LuGe3O6H3 (R3m) by r²SCAN -> volume 14.5 Å³/atom
HfSnPtS6 (P-31m) by rev-vdW-DF2 -> energy of formation -0.88 eV/atom